{"compound": "2H-moly disulfide", "space_group": "P63/mmc", "system": "hydrogen–carbon complex (H_i–C_S), 2H, expt. lattice, q = -1, defect point group C_3v", "method": "RPBE", "d(H–C) at the defect [Å]": 1.093}
{"compound": "4H-carborundum", "space_group": "P63mc", "system": "hydrogen–scandium complex (H_i–Sc_Si), 4H, q = 0, Cs symmetry", "method": "DFT (r2SCAN)", "d(H–C) at the defect [Å]": 1.081, "net μ_spin [Bohr magnetons]": 0}
{"compound": "cubic C (carbon)", "space_group": "Fd-3m", "system": "hydrogen–boron complex (H_i–B_C), 0 charge state, slightly distorted from Cs to C1 symmetry", "method": "DFT (r2SCAN)", "d(H–C) at the defect [Å]": 1.126, "d(B–H) at the defect [Å]": 1.194, "net μ_spin [Bohr magnetons]": 0}
{"compound": "HfZrO4", "space_group": "Pc", "system": "C on O's site next to interstitial H, polar orthorhombic phase, Hf and Zr in alternate (001) planes, charge +1, at a 3-fold site of O, C1 symmetry", "method": "DFT (r2SCAN)", "remark": "the structure may be metastable in r2SCAN", "d(H–C) at the defect [Å]": 1.091, "net μ_spin [Bohr magnetons]": 0}
{"compound": "o-hafnium(IV) oxide", "space_group": "Pca21", "system": "hydrogen–carbon complex (H_i–C_O), q = -1, 4-coordinate O site, point group C1", "method": "PBEsol at r2SCAN's lattice", "d(H–C) at the defect [Å]": 1.117}
{"compound": "bixbyite diindium trioxide", "space_group": "Ia-3", "system": "hydrogen–carbon complex (H_i–C_O), charge state -1, C1 symmetry", "method": "DFT (r2SCAN)", "d(H–C) at the defect [Å]": 1.095, "net μ_spin [Bohr magnetons]": 0}
{"compound": "orthorhombic Si2N2O (disilicon dinitride oxide)", "space_group": "Cmc21", "system": "hydrogen–carbon complex (H_i–C_N), charge state 0, C1 symmetry", "method": "HSE06 at r2SCAN's lattice", "d(H–C) at the defect [Å]": 1.103}